DFT results

N_O-H complex near the a-Al₂O₃/a-In₃GaZn₂O₈ interface, distance from interface 1 into the amorphous In₃GaZn₂O₈: 6.9 Å by HISS (remark: one site in one model; a metastable level in HSE06; the glass itself may hold the carrier; includes a wider rearrangement of the stack; an unsure charge correction; its depth differs with its charge; the same calculation in HSE06 missed its lab check) -> E(+5/+4) − E_V, with E_V of amorphous In₃GaZn₂O₈ 2.92 eV
gallium on the hafnium site near the interface of a-HfO₂ on a-In₃GaZn₂O₈, distance to interface 2 = 2.0 Å, in a-HfO₂, O coordination number 7 by TASK (remark: one site in one model; a metastable level in HSE06; involves a charge at which the stack's own anions bond to each other; the same calculation in HSE06 missed its lab check) -> E(+1/0) − E_V, with E_V of amorphous In₃GaZn₂O₈ 0.60 eV